We ran B3LYP-D4/C-PCM on the second intermediate in the aqueous cleavage of the Si-O bond of Si(OH)F2-OSiH3 (a cluster model of SiO2) by HF (2 further explicit waters, etchant at 1 mol/L, associative path; at this point: adduct) and found that its r(Si–O_leaving) is 1.854 Å.
When a C atom (bonded to 1 H at 1.11 Å and 3 Si at 1.88 to 1.91 Å; bonded to the added H; 0.6 Å into the 4H-SiC from the interface at the Si face (0001) of 4H-SiC) at Al on Si's site with added H (charge 0; 1.5 Å into the 4H-SiC from the interface at the Si face (0001) of 4H-SiC) in a stack of 4H-SiC substrate with its polar faces covered by nitrided SiO2 is calculated with HSE06 ΔSCF (remark: atoms' shifts narrowly missed their lab check; one small model of the interface), the defect-induced shift in the C 1s binding energy of the same atom is 0.26 eV.
When one impact of a neutral 25 eV Ne atom on restructured bare β-Si3N4(0001) surface (perpendicular incidence, aimed at a spot 0.1 Å from the uppermost Si, trajectory missing an Si 0.6 Å below the top by 0.10 Å and an N at the top by 1.66 Å, substrate temperature 0 K, depths below the highest host atom, negative above it) is calculated with r2SCAN molecular dynamics (remark: one trajectory, not a mean), the depth of the projectile at t = 0.8 fs is -2.67 Å, the depth of the projectile at t = 5 fs is -2.02 Å, the depth of the projectile at t = 9.3 fs is -1.38 Å, the depth of the projectile at t = 13.5 fs is -0.76 Å, the depth of the projectile at t = 17.2 fs is -0.39 Å and the depth of the projectile at t = 25.2 fs is -0.50 Å.
When the reaction 2 MoCl5(g) + 10/3 (CH3)2NNH2(g) → Mo2N(s) + 10/3 CH3NCH2(g) + 7/6 N2(g) + 10 HCl(g) is calculated with r2SCAN+rVV10//rev-vdW-DF2 (remark: this method missed its lab check, putting depositions too far uphill), the electronic energy of reaction is 2.88 eV, the Gibbs free energy of reaction at 200 °C and 1 bar partial pressure of each gas is -4.55 eV, the Gibbs free energy of reaction at 300 °C and 1 bar partial pressure of each gas is -5.82 eV and the Gibbs free energy of reaction at 400 °C and 1 bar partial pressure of each gas is -7.10 eV.
We ran harmonic transition-state theory on optB88-vdW//rev-vdW-DF2 on the reaction SiHBr3* → SiHBr2* + Br* on Si-terminated hexagonal MoSi2(10-11) (remark: the same calculation in rev-vdW-DF2 missed its lab check on barriers; the surface itself rearranges; a bond is so stretched that an adsorbate may be little more than its pieces; the saddle is mainly another motion than the bond's breaking; further bonds break past the saddle) and found that its lg(k_rev/s⁻¹) at 300 °C, site-normalised, unit coverages is 0.0.
We ran LAK on r2SCAN geometries on InAlP2:Zn (P-4m2, [Zn] = 6.8×10²⁰ cm⁻³, 6.25% of Al sites) (ordered alloy, neutral dopants in a periodic supercell, undoped r2SCAN lattice parameters, without SOC) (remark: not checked against measurements) and found that its E_VBM − EF (pristine host, rigid bands, equal hole concentration) is 0.201 eV and its Fermi-level DOS of the undoped crystal in the rigid-band approximation (RBA) at the same hole density p is 7e+21 per eV per cm³.
We ran RPBE on rescaled r2SCAN geometries on an extra C atom in amorphous Ti35Si22N43 (in one cell, at the highest saddle of the easiest endless path, with nearby atoms Si 1.77, Ti 1.94, Ti 1.98 Å away, without zero-point energy) (remark: not checked against measurements; for H in metallic glasses such barriers are mostly above the measured ones; a learned potential made the glass) and found that its activation energy for permeation per atom, referenced to carbon in diamond is 2.76 eV.
When hydrogen transfer from CH2C* to the Sc/Si-terminated ScSi(010) surface (c < a < b axis convention) to give CHC* and H* is calculated with rev-vdW-DF2, the TS C···H distance (bond cleavage) is 1.83 Å, the imaginary frequency of the transition state (magnitude, rigid slab) is 686 cm^-1, the Q_ads^TS (Bader, net) is -2.25 e and the zero-point energy contribution to the forward activation barrier is -0.14 eV.
When antipolar orthorhombic (Pbca) Hf0.5Zr0.5O2 with uncompensated vacancies on 1.56% of the O sites (clamped to the polar phase's (001) plane at +2% biaxial strain, in its own lowest orientation, one quasi-random Hf16Zr16O63 cell) is calculated with DFT-PBEsol (remark: not checked against measurements), the ΔE vs. polar Pca21 film is -20.4 meV per formula unit.
When W_Zn in magnesium zinc selenide (MgZnSe2) in P-4m2 (alloy with an ordered atomic arrangement) is calculated with r2SCAN+rVV10 with HSE06 band edges (remark: spin-orbit coupling matters here, and is left out; less sure for a partly filled d or f shell; the host's gap may be too narrow), the ε(2+/+) − Ev is 1.42 eV, the Ec − ε(2+/+) is 1.52 eV, the ε(+/0) − Ev is 2.14 eV, the donor ionization energy (+/0) is 0.81 eV, the acceptor ionization energy (0/-) is 2.70 eV and the Ec − ε(0/-) is 0.24 eV.
When AlN (wurtzite), Ga content 4.17% and Gd content 4.17% of cation sites (stress-free, Al44Ga2Gd2N48 SQS supercell, one configuration) is calculated with hybrid DFT (HSE06) (remark: the same calculation in r2SCAN+rVV10 missed its lab check), the electronic dielectric constant in the basal plane is 4.31 and the optical dielectric constant along the c-axis is 4.47.
When an O atom (bonded to 1 In and 2 Ga; to 2 In and 2 Ga without the defect; 2.84 Å from the defect) at an O vacancy (charge +2; the missing O was bonded to 1 In and 2 Ga; nearest metals Ga at 2.1 Å, In at 2.2 Å, Ga at 2.6 Å, Ga at 2.8 Å and In at 3.6 Å) in amorphous In-Ga oxide (In:Ga = 2:1) is calculated with DFT (r2SCAN) (remark: such values missed their lab check; a learned potential made the glass; includes a lasting rearrangement of the glass), the C_Q (e²qQ/h) of ¹⁷O is 5.01 MHz and the asymmetry parameter η of the electric field gradient tensor is 0.46.
We ran PBEsol on HSE06 geometries on the Y_Al–Y_Al center in alpha-Al2O3 in R-3c (charge -1, spin 1/2, about C1 symmetry, nucleus: Al with 6 O at 1.81 to 1.99 Å, 4.73 Å from the atom with the most spin) (remark: the isotropic part lacks core polarization) and found that its isotropic ²⁷Al HFCC is 64.4 MHz and its ²⁷Al dipolar hyperfine coupling b (A∥ = a_iso + 2b) is 1.24 MHz.
When an H atom (neighbours Ga at 1.53 Å (which has 3 O); nearest O at 2.60 and 2.65 Å) at interstitial H (charge -1; as H on metal; nearest metals Ga at 1.5 Å, Zn at 2.3 Å, Ga at 3.1 Å, Ga at 3.2 Å and Ga at 3.2 Å) in amorphous 1:2:1 indium-gallium-zinc oxide is calculated with LAK on r2SCAN geometries (remark: such values missed their lab check, which had only other elements; a learned potential made the glass; usually not the lowest form at this charge), the ²H quadrupole coupling C_Q (eQV_zz/h) is 0.084 MHz and the asymmetry parameter η of the electric field gradient tensor is 0.14.
When thermal ALD of CoSi2 on Si-terminated CoSi2(111) from Co(EtCp)2, then SiH4, then H2 (doses: 10 Pa for 2 s then 100 Pa for 10 s then 100 Pa for 10 s, with 5 s purges) is calculated with a mean-field microkinetic model on optB88-vdW//rev-vdW-DF2 (worse than guessing on published processes) (remark: this model missed its lab check; growth from the precursor alone may be false; the model has no sink for the precursor's carbon, so any that stays limits growth; no growth of CoSi2; that may be false, as this functional puts deposition too far uphill), the net growth per cycle (GPC) of Co at 100 °C is 0.00 atoms/nm² and the net growth per cycle (GPC) of Si at 100 °C is 0.00 atoms/nm².
When Tc_Mg in magnesium oxide (MgO) (charge 0, spin 1/2, about D4h symmetry, nucleus: Tc with 6 O at 2.15 to 2.21 Å, part of the defect and with the most spin) is calculated with hybrid DFT (HSE06) (remark: transition-metal guests' couplings missed their lab check; the orbital term is left out, and may be large), the ⁹⁹Tc hyperfine A-tensor eigenvalue with the smallest absolute value is -229 MHz, the intermediate-magnitude principal value of the ⁹⁹Tc hyperfine tensor is -229 MHz, the largest-magnitude principal value of the ⁹⁹Tc hyperfine tensor is -626 MHz and the core-polarization correction to a_iso(⁹⁹Tc) is -70.6 MHz.
When Ru on Al's site in AlSb in F-43m is calculated with r2SCAN+rVV10 with HSE06 band edges (remark: unreliable, as a larger cell changes the relaxation energy greatly), the relaxation energy for electron capture in charge state +1 is 0.18 eV.
When Hf0.5Zr0.5O2 (polar orthorhombic, No. 29) doped with Al and V on 9.38% and 9.38% of the cation sites respectively (stress-free, Hf13Zr13Al3V3O64 SQS supercell, one configuration) is calculated with r2SCAN+rVV10, the mean net Bader charge of Al is 2.59 e, the mean net Bader charge of Hf is 2.73 e, the mean net Bader charge of Zr is 2.69 e, the mean net Bader charge of V is 2.36 e and the mean net Bader charge of O is -1.33 e.
When interstitial carbon diffusion in titanium aluminum nitride (Ti2AlN) in P63/mmc (in its stable configuration C displaces N and occupies its site, in the direction of fastest diffusion, which lies in the (001) plane) is calculated with PBEsol + harmonic transition-state theory on rescaled r2SCAN geometries and vibrations (remark: not checked against measurements; the lowest interstitial has a host atom off its site, which may take a high barrier to reach; in the undisturbed crystal it would dissolve less, bind to vacancies more strongly and perhaps move faster; reaching this path from the most stable site may cost more), the log10 diffusivity (m²/s, T = 100 °C) is -30.7, the log10 diffusivity (m²/s, T = 400 °C) is -20.0, the log10 diffusivity (m²/s, T = 800 °C) is -15.0, the diffusion activation energy Q (from the slope of the Arrhenius plot at 400 °C) is 1.79 eV and the log10 of the diffusion pre-exponential factor D0 (m²/s) at 400 °C is -6.6.
We ran r2SCAN+rVV10 on the reaction Si-O + H2 → Si-H + H-O of one molecule with one Si-O bond in a-Si4O5N2 (cleavage of one 1.69 Å bond selected for a low-lying TS, attacked Si coordinated to 3 N and 1 O, departing O to 2 Si, bond angle 94° at that O) (remark: barely checked against measurements; a learned potential made the glass; other bonds change too; probably about 0.2 eV too low, to judge by coupled cluster on molecules) and found that its transition-state energy relative to the gas-phase molecule and pristine glass is 1.53 eV and its activation energy Ea from the lowest-energy pre-reaction state at the bond is 1.60 eV.
When a surface O atom (bonded to H and Zn, and to Sn of the adsorbate; donating an H bond to O; 0.6 Å above the adsorbate-free surface's top heavy atom) beside the adsorbed product of the step O-H* + Sn(iPr)(NMe2)3 → O-Sn(iPr)(NMe2)2* + HNMe2 on hydroxyl-covered wurtzite-type ZnO(0001) bearing 5.6 bridge-bonded OH groups per square nanometer (θ = 0.92 nm⁻²) is calculated with r2SCAN ΔSCF on r2SCAN+rVV10 geometries (remark: its lab check passed, but had no case like this; the slab has an unscreened polarization field; the product may have lower forms), the O 1s XPS shift due to final-state effects, measured from the substrate's own peak is 0.87 eV.
When an In atom (bonded to 5 O; 3.01 Å from the defect) at an O vacancy holding one H (charge +1; as H on metal; the missing O was bonded to 3 In and 1 Zn; nearest metals In at 2.2 Å, In at 2.5 Å, Zn at 2.5 Å, In at 2.5 Å and In at 3.0 Å) in amorphous In-Ga-Zn oxide (In:Ga:Zn = 1:3:6) is calculated with DFT (r2SCAN) (remark: not checked against measurements; a learned potential made the glass; without the cell's charged background, about 0.2 eV higher per unit of positive charge; with the core hole its sign may differ), the initial-state indium 1s core-electron binding energy minus its mean value in the film without defects is -0.19 eV and the initial-state In 1s core-level binding energy shift relative to the same atom in the defect-free structure is -0.13 eV.
We ran BEEF-vdW on rev-vdW-DF2 geometries on an ordered monolayer of the phosphonic acid C8H19O3P (R-PO(OH)2 → RPO3H* + ½ H2, R = octyl) on bare TiC(100) surface (4.29 molecules/nm², 2 per cell) (remark: this kind of calculation missed its lab check; such changes were mostly too negative) and found that its work function shift relative to the uncoated surface is -0.07 eV.
We ran DFT (r2SCAN) on a free-standing (111) nanofilm (thickness 1.24 nm) of titanium silicide (TiSi2) in Fddd (axes labelled so that a is shortest and c longest, 20-layer slab, both surfaces Si-terminated, cut plane 0.28 Å above the next Si layer, 4.4 H atoms/nm² in an ordered overlayer on the upper surface, T = 300 K, transport along [10-1]) (remark: not checked against measurements; for the clean film: partly reconstructed from the ideal cut) and found that its ballistic conductance normalised by that of the bare film for the same transport direction is 0.898.